Q: What does PBEsol on HSE06 geometries give for a vacancy of O in monoclinic HfO2 [P21/c] (charge -2, spin 1, on the O site with 4 Hf at a mean 2.20 Å, about C1 symmetry, nucleus: Hf with 6 O at 2.09 to 2.25 Å, 3.25 Å from the atom with the most spin) (remark: hardly checked against measurements for such a metal; the ground state is unsure; the orbital term is left out, and may be large; the isotropic part lacks core polarization)?
A: The isotropic ¹⁷⁷Hf hyperfine coupling a is -3.43 MHz and the axial ¹⁷⁷Hf hyperfine coupling b (A∥ = a + 2b) is 3.06 MHz.

Q: What does PBEsol on HSE06 geometries give for boron substituting for silicon in zircon-type HfSiO4 (charge 0, spin 1/2, about Cs symmetry, nucleus: Hf with 8 O at 2.11 to 2.33 Å, 3.94 Å from the atom with the most spin) (remark: the isotropic part lacks core polarization)?
A: The isotropic ¹⁷⁷Hf hyperfine coupling a is -3.96 MHz and the axial ¹⁷⁷Hf hyperfine coupling b (A∥ = a + 2b) is 0.13 MHz.